Calculated properties

When H⁺ release from [Hg(C2H7NO)(H2O)3]²⁺ yielding [Hg(C2H7NO)(OH)]⁺ + 2 H2O in water (ligand, in any protonation state: ethanolamine) is calculated with PBE0-D3(BJ)/SMD//B3LYP-D4 with no outer waters and a literature proton hydration energy (remark: the same calculation in ωB97M-V/SMD missed its lab check; the method's mean absolute error on like measurements is 4.1 log units), the pKa at 25 °C is -4.8.
When dissociation of adsorbed Hf(CH3NCH2) into adsorbed Hf and adsorbed CH3NCH2 on Si-terminated HfSi(210) (axes b < c < a) is calculated with harmonic transition-state theory on r²SCAN+rVV10//rev-vdW-DF2 (remark: the same calculation in rev-vdW-DF2 missed its lab check on barriers; the saddle has no imaginary mode on a rigid slab), the log10 of the forward rate constant in s⁻¹ (200 °C) is -4.0, the log10 of the forward rate constant in s⁻¹ (300 °C) is -1.3, the log10 of the forward rate constant in s⁻¹ (400 °C) is 0.7 and the log10 of the backward rate constant in s⁻¹ (300 °C, per site at unit coverages) is 11.1.
When the band of the bend of CH bonded to two C and two Mo (mixed with the bend of CH bonded to two C and Mo; C-C stretch of CH bonded to two C and Mo; the 4th highest in wavenumber of 7 such; 2 modes per cell) at the reacting site after the step RuCp2 → Ru(C5H5)* + C5H5* on bare Mo(110) (1.1 nm² cell) is calculated with rev-vdW-DF2 (remark: not checked against measurements; the product may have lower forms), the infrared intensity (per cell, field normal to the surface) is 0.9 km/mol.
When an O atom (bonded to 1 In and 3 Zn; 3.52 Å from the defect) at an O vacancy with one H 2.1 Å away (charge -1; as H on metal; the missing O was bonded to 2 In and 2 Zn; the metals nearest to the vacant site are Zn at 1.7 Å, In at 2.0 Å, Zn at 2.3 Å, In at 2.6 Å and Zn at 2.6 Å) in amorphous ternary oxide containing indium and zinc in a mole ratio of 1 to 3 is calculated with r²SCAN (remark: not checked against measurements; a learned potential made the glass; it may ionize in a larger cell; metals trap two of the electrons, and in HSE06 such forms are almost never as stable as charge +1; without the cell's charged background, about 0.2 eV higher per unit of positive charge; with the core hole its sign may differ), the initial-state O 1s binding-energy shift (relative to its element's mean in the defect-free film) is -0.22 eV and the initial-state O 1s binding-energy shift (relative to the same atom without the defect) is -0.13 eV.
We ran rev-vdW-DF2 on H adatom on Si-terminated IrSi(011) (axes b < a < c) at an P precoverage of 10.2 nm⁻² (1.57 nm² of surface per periodic cell) (remark: the surface itself rearranges) and found that its shortest bond from adsorbate H to surface P is 1.44 Å.
When Rh_Zr in zirconium orthosilicate in I41/amd, no. 141 is calculated with HSE, the emission width at 300 K (electron capture at charge 0) is 0.70 eV.
We ran collision-limit rate theory on r²SCAN-D4//ωB97X-D3(BJ) on the homogeneous gas reaction in which Ga(C2H5)F2 and Zn(C2H5)2 swap ligands to yield Ga(C2H5)2F and Zn(C2H5)F (remark: not checked against measurements; no saddle was found, and the real rate may be far lower; the pair may be trapped as a complex) and found that its log10 of an upper bound on the rate constant in cm³ molecule⁻¹ s⁻¹ (100 °C, high-pressure limit) is -9.6, its log10 of an upper bound on the rate constant in cm³ molecule⁻¹ s⁻¹ (200 °C, high-pressure limit) is -9.6, its log10 of an upper bound on the rate constant in cm³ molecule⁻¹ s⁻¹ (300 °C, high-pressure limit) is -9.6 and its log10 of an upper bound on the rate constant in cm³ molecule⁻¹ s⁻¹ (400 °C, high-pressure limit) is -9.6.
When oxygen vacancy near the Si2N2O/Si(001) interface (a-Si2N2O side, 2.7 Å from interface 1, site with 2 Si nearest neighbors) is calculated with HISS (remark: one site in one model; shallow levels aren't counted; the defect moves or rebonds away from this site), the stable charge across the gap of Si is 0.00 e.
We ran HSE06 on r²SCAN geometries on an In atom (neighbours O at 2.03, 2.09, 2.14, 2.24 and 2.46 Å; nearest metal Ga at 3.19 Å; 2.17 Å from the defect) at an O vacancy with one H 2.3 Å away (charge 0; as H on metal; the missing O was bonded to 1 In and 2 Ga; the metals nearest to the vacant site are Ga at 1.7 Å, Ga at 2.0 Å, In at 2.2 Å, Zn at 3.1 Å and Ga at 3.2 Å) in amorphous indium gallium zinc oxide with an atomic ratio of In:Ga:Zn = 1:4:1 (remark: not checked against measurements; a learned potential made the glass; this method's Ga and In couplings were 30 to 70% too small in two measured radicals; the isotropic part lacks core polarization; this form is never the stable one in HSE06) and found that its isotropic ¹¹⁵In hyperfine coupling is 210 MHz, its principal ¹¹⁵In hyperfine value (smallest in size) is 201 MHz, its principal ¹¹⁵In hyperfine value (middle in size) is 202 MHz and its principal ¹¹⁵In hyperfine value (largest in size) is 227 MHz.
We ran HSE on a near-interface Ga vacancy, Al2SiO5 on (0001) GaN (3.5 Å into GaN from interface 1, Ga-face GaN (0001) / Al2SiO5, 4-fold N coordination) (remark: one site in one model; the defect moves or rebonds away from this site; includes a wider rearrangement of the stack; not converged with the cell's size; this method missed its lab check) and found that its effective correlation energy U (charge +2) is 0.71 eV and its effective correlation energy U (charge +1) is 0.01 eV.
We ran RPBE//r²SCAN+rVV10 on the reaction O-H* + AlMe2(OiPr) → O-AlMe(OiPr)* + CH4 (first ligand exchange) on chlorinated α-Al2O3(0001), with 5.1 terminal Cl and 5.1 bridging OH per nm² (1.37 nm² cell) (remark: r2SCAN+rVV10 missed its lab check on barriers) and found that its activation barrier (from the adsorbed state) is 2.00 eV, its transition-state energy (relative to the separated reactants) is 2.70 eV, its reverse barrier (from the adsorbed products) is 2.95 eV and its overall barrier (largest rise from any state to a later one, desorption included) is 2.70 eV.
When gaseous SnF2I (name: difluoroiodotin) is calculated with binary-encounter-Bethe (BEB) theory on G0W0 levels//ωB97X-D3(BJ) (remark: not checked against measurements), the total electron-impact ionization cross section at 10 eV is 0.00128 Å², the total electron-impact ionization cross section at 12 eV is 0.527 Å², the total electron-impact ionization cross section at 15 eV is 1.85 Å², the total electron-impact ionization cross section at 20 eV is 4.34 Å², the total electron-impact ionization cross section at 30 eV is 7.65 Å² and the total electron-impact ionization cross section at 50 eV is 10.1 Å².